At the a hydrogen-like model (on r²SCAN+rVV10's band mass) level, Be substituting for B in B$_2$CS (I$\bar{4}$2d) (remark: a hydrogen-like estimate) shows an acceptor charge transition level referenced to the VBM of 0.07 eV and an ionisation energy of the defect's deepest level with respect to the closer band edge of 0.07 eV.

According to r²SCAN, against HSE06's band edges, Mg at an interstitial site in Al$_2$SnO$_4$ (Ama2) has an acceptor charge transition level referenced to the VBM of 3.90 eV and an ionisation energy of the defect's deepest level with respect to the closer band edge of 1.76 eV.

According to a hydrogen-like model (on r²SCAN's band mass), Mg on Al's site in CuZn2AlTe4 (I-42m) (remark: a hydrogen-like estimate) has an acceptor charge transition level referenced to the VBM of 0.05 eV and an ionisation energy of the defect's deepest level with respect to the closer band edge of 0.05 eV.

At the r²SCAN+rVV10, against HSE06's band edges level, Cu on Zn's site in CdZn4Te4Se (Imm2) shows an acceptor charge transition level referenced to the VBM of 0.48 eV and an ionisation energy of the defect's deepest level with respect to the closer band edge of 0.48 eV.